First-principles data

Co$_3$Ni(1 0 0) surface (Pmmn, No. 59) (thickness t = 4.0 Å) was studied in DFT-HSE06 (remark: doubtful: the cells may be in different spin or electronic states, so their differences needn't come from the stated change), where its density of states N(E) averaged over approximately E$_F$ ± 0.2 eV equals 0.238 states/eV per atom, its spin polarization ratio near the Fermi energy equals -5.04 % and its maximum local spin moment equals 2.135 μ_B.
Within SG4, Y$_3$Co$_2$Sn$_3$(0 1 0) surface (C2/m, No. 12) (thickness t = 10.8 Å) is found to have a density of states N(E) averaged over approximately E$_F$ ± 0.2 eV of 0.943 states/eV per atom.
Within HSEsol, SrMgGe$_3$(0 0 1) surface (Cmcm, No. 63) (thickness t = 6.1 Å) (remark: doubtful) is found to have a density of states N(E) averaged over approximately E$_F$ ± 0.2 eV of 0.289 states/eV per atom.
Within DFT-HSE06, NbRh(0 0 1) surface (P2$_1$/m, No. 11) (thickness t = 9.7 Å) is found to have a density of states N(E) averaged over approximately E$_F$ ± 0.2 eV of 0.532 states/eV per atom.
A (11$\bar{2}$0)-oriented film of RuAgCu$_2$ (approximately 8 Å thick) was studied in DFT-HSE06, where its density of states N(E) averaged over approximately E$_F$ ± 0.2 eV equals 0.340 states/eV per atom and its spin polarization ratio near the Fermi energy equals -16.48 %.
CoCu$_3$In$_6$(11$\bar{2}$0) surface (P3m1, No. 156) (thickness t = 6.7 Å) was studied in DFT-r2SCAN, where its density of states N(E) averaged over approximately E$_F$ ± 0.2 eV equals 0.528 states/eV per atom.
Within DFT-r2SCAN, the (11-20) surface of CoNiCu6 (R3m) (3.7 Å film) is found to have a density of states N(E) averaged over approximately E$_F$ ± 0.2 eV of 0.451 states/eV per atom, a spin polarization ratio near the Fermi energy of -27.84 % and a maximum local spin moment of 2.095 μ_B.
A (110)-oriented film of Sc$_3$RuAg$_2$ (ca. 9 Å thick, in the ordered crystal's own setting, outermost Ag sites occupied by Cu) was studied in HSE12, where its density of states N(E) averaged over approximately E$_F$ ± 0.2 eV equals 0.506 states/eV per atom.
Mg$_5$LaAg$_4$(1 0 1) surface (P4/mmm, No. 123) (thickness t = 9.7 Å) was studied in DFT (LDA), where its density of states N(E) averaged over approximately E$_F$ ± 0.2 eV equals 0.519 states/eV per atom.
Within MS0, a (10$\bar{1}$0)-oriented film of ordered YPt$_2$In$_{0.5}$Al$_{0.5}$ (≈8 Å thick, Pt → Ni substitution at the outermost Pt sites) is found to have a density of states N(E) averaged over approximately E$_F$ ± 0.2 eV of 0.642 states/eV per atom.
C40 niobium disilicide(0001) surface (P6$_2$22, No. 180) (thickness t = 11.0 Å) was studied in DFT-PBEsol, where its density of states N(E) averaged over approximately E$_F$ ± 0.2 eV equals 0.752 states/eV per atom.
RhNi$_3$(1 1 1) surface (Pm$\bar{3}$m, No. 221) (thickness t = 6.2 Å) was studied in HSEsol, where its density of states N(E) averaged over approximately E$_F$ ± 0.2 eV equals 0.258 states/eV per atom, its spin polarization ratio near the Fermi energy equals -20.15 % and its maximum local spin moment equals 1.133 μ_B.
TaMo$_3$C$_2$N$_2$(11$\bar{2}$0) surface (P$\bar{6}$m2, No. 187) (thickness t = 7.2 Å) was studied in r2SCAN+SOC, where its density of states N(E) averaged over approximately E$_F$ ± 0.2 eV equals 0.457 states/eV per atom.
The (11-20) surface of In5P3As2 (R-3m) (3.9 Å film) was studied in DFT-PBEsol, where its density of states N(E) averaged over approximately E$_F$ ± 0.2 eV equals 0.360 states/eV per atom.
A 2D form of TaMo$_2$S$_6$ (Cm, No. 8) (1-layer) was studied in rVV10, where its density of states N(E) averaged over approximately E$_F$ ± 0.2 eV equals 0.335 states/eV per atom.
Within PBEsol+D3(BJ), SrAg$_2$GaGe (I4mm, No. 107) is found to have a density of states N(E) averaged over approximately E$_F$ ± 0.2 eV of 0.405 states/eV per atom.
A (001) film of Al5Se8 (about 10 Å thick, with Te for the outermost Se) was studied in DFT-PBEsol (remark: doubtful), where its density of states N(E) averaged over approximately E$_F$ ± 0.2 eV equals 0.250 states/eV per atom.
Within DFT-PBEsol, Y$_2$RhSn(0 1 0) surface (P2$_1$/m, No. 11) (thickness t = 7.7 Å) is found to have a density of states N(E) averaged over approximately E$_F$ ± 0.2 eV of 0.721 states/eV per atom.
Ru3Ni (P-6m2) was studied in HISS, where its density of states N(E) averaged over approximately E$_F$ ± 0.2 eV equals 0.561 states/eV per atom and its average v$_F$ equals 6.622 10⁵ m/s.
ZrCoSi(1 0 0) surface (P4/nmm, No. 129) (thickness t = 5.6 Å) was studied in DFT-HSE06, where its density of states N(E) averaged over approximately E$_F$ ± 0.2 eV equals 0.429 states/eV per atom.
Pd$_2$Cu$_2$Sn(0 1 0) surface (C2/m, No. 12) (thickness t = 8.0 Å) was studied in DFT-r2SCAN, where its density of states N(E) averaged over approximately E$_F$ ± 0.2 eV equals 0.430 states/eV per atom.
Within DFT-HSE06, a (101)-oriented film of TiBi$_2$ (≈9 Å thick, Bi → Pb substitution at the outermost Bi sites) is found to have a density of states N(E) averaged over approximately E$_F$ ± 0.2 eV of 0.464 states/eV per atom.
Ba$_2$Rh$_2$Zn (R$\bar{3}$m, No. 166) was studied in GAM, where its density of states N(E) averaged over approximately E$_F$ ± 0.2 eV equals 0.699 states/eV per atom.
The (001) surface of Nb6Mo5Ru (Immm) (20.3 Å film) was studied in WC, where its density of states N(E) averaged over approximately E$_F$ ± 0.2 eV equals 0.721 states/eV per atom.
Within DFT-HSE06, CaZnGa$_3$ (I$\bar{4}$m2, No. 119) is found to have a density of states N(E) averaged over approximately E$_F$ ± 0.2 eV of 0.171 states/eV per atom.
TaFe(1 1 0) surface (Pm$\bar{3}$m, No. 221) (thickness t = 4.3 Å) was studied in DFT (LDA), where its density of states N(E) averaged over approximately E$_F$ ± 0.2 eV equals 0.851 states/eV per atom and its maximum local spin moment equals 0.000 μ_B.
In$_3$Te(11$\bar{2}$0) surface (R$\bar{3}$m, No. 166) (thickness t = 8.2 Å) was studied in DFT-PBEsol, where its density of states N(E) averaged over approximately E$_F$ ± 0.2 eV equals 0.414 states/eV per atom.
A (010)-oriented film of HfCo$_6$Zn$_5$ (~12 Å thick ({110} of the parent cubic lattice), outermost Zn replaced by In) was studied in DFT-PBEsol, where its density of states N(E) averaged over approximately E$_F$ ± 0.2 eV equals 1.177 states/eV per atom.
WCo$_2$Al(1 1 0) surface (P4/mmm, No. 123) (thickness t = 7.6 Å) was studied in SOGGA, where its density of states N(E) averaged over approximately E$_F$ ± 0.2 eV equals 0.957 states/eV per atom.
Mg$_3$RhCu$_2$ (P4/mmm, No. 123) was studied in rev-vdW-DF2, where its density of states N(E) averaged over approximately E$_F$ ± 0.2 eV equals 0.333 states/eV per atom.
Within DFT-HSE06, a (110) film of Ca2PdAu (about 10 Å thick, with Sc for the outermost Ca) is found to have a density of states N(E) averaged over approximately E$_F$ ± 0.2 eV of 0.613 states/eV per atom.
Within r2SCAN+rVV10, YScMn$_2$CSi$_2$ (Cm, No. 8) is found to have a density of states N(E) averaged over approximately E$_F$ ± 0.2 eV of 0.485 states/eV per atom, a spin polarization ratio near the Fermi energy of -11.46 % and a maximum local spin moment of 1.820 μ_B.